We ran r2SCAN on HSE06 geometries on Cd on Ga's site next to Zn on Ga's site in wurtzite GaN in P63mc (charge 0, spin 1, about C1 symmetry, nucleus: Ga with 4 N at 1.94 to 1.95 Å, 4.77 Å from the atom with the most spin) and found that its ⁶⁹Ga quadrupole coupling constant is 8.22 MHz and its net spin within the atom's Voronoi cell is -0.003 electrons. We ran r2SCAN on HSE06 geometries on a pair made of Li incorporated on the Ga sublattice and H in an interstitial position (Li_Ga–Hᵢ) in β-Ga₂O₃ (charge +1, spin 1, on the Ga site with 4 O at a mean 1.84 Å, about Cs symmetry, nucleus: Ga with 6 O at 1.93 to 2.07 Å, 2.0 Å from the atom with the most spin, mean of 2 alike) and found that its ⁶⁹Ga quadrupole coupling constant is 10.8 MHz and its net spin within the atom's Voronoi cell is -0.007 electrons.